[r2SCAN] Ga2O3 (C2/m), β-gallia-type structure, axes b < c < a, β = 104°, in compression along [001], other stresses relaxed (remark: past the first instability in r2SCAN): volume change (at 12% compressive strain) = -5.9 %, volume change (at 14% compressive strain) = -7.2 %, volume change (at 16% compressive strain) = -8.4 %, volume change (at 18% compressive strain) = -9.8 %, volume change (at 20% compressive strain) = -11.2 %, volume change (at 22% compressive strain) = -12.5 %
[ωB97M-V/SMD//B3LYP-D4] Ti–O bond cleavage in Ti(OH)₃-OTi(OH)₃ (a cluster model of TiO₂) by HF in aqueous solution, plus 4 explicit H2O, etchant conc. 1 M, route beginning with attachment of the incoming group to the metal (remark: this method missed its lab check; includes the metal's uptake of water; the metal may hold too few waters; forms with a further bridge, which can be much lower, were left out): Gibbs energy of the reactant complex relative to the separated reactants (25 °C) = -4.5 kJ/mol, Gibbs energy of the first transition state relative to the separated reactants (Ti-F forms, 25 °C) = 6.2 kJ/mol, Gibbs energy of the intermediate relative to the separated reactants (with the bond whole and a new group other than water on the metal, 25 °C) = -47.7 kJ/mol, Gibbs energy of the second transition state relative to the separated reactants (Ti-O breaks, 25 °C) = -5.8 kJ/mol, Gibbs energy of the product complex relative to the separated reactants (25 °C) = -11.6 kJ/mol